Calculated properties

At the DFT-HSE06 level, Cl on O's site next to La on Al's site in alpha-Al2O3 (R-3c) (charge 0, spin 1/2, about C1 symmetry, nucleus: La with 8 O at 2.16 to 2.81 Å and 1 Cl at 2.61 Å, part of the defect and with the most spin) (remark: this charge is never the stable one; the isotropic part lacks core polarization) shows a ¹³⁹La A-tensor principal component (smallest in magnitude) of 43.4 MHz, a lanthanum-139 principal hyperfine constant A_2 (second largest in magnitude) of 51.0 MHz and a lanthanum-139 principal hyperfine constant A_zz (largest in magnitude) of 110 MHz. At the DFT-HSE06 level, a V_O-Hf_La pair in hexagonal lanthanum(III) oxide (charge -3, spin 1, on the O site with 4 La at a mean 2.39 Å, about Cs symmetry, nucleus: La with 6 O at 2.40 to 3.03 Å, 3.69 Å from the atom with the most spin, mean of 2 alike) (remark: hardly checked against measurements for such a metal; the ground state is unsure; the orbital term is left out, and may be large; the isotropic part lacks core polarization) shows a ¹³⁹La A-tensor principal component (smallest in magnitude) of 84.9 MHz, a lanthanum-139 principal hyperfine constant A_2 (second largest in magnitude) of 96.4 MHz and a lanthanum-139 principal hyperfine constant A_zz (largest in magnitude) of 119 MHz.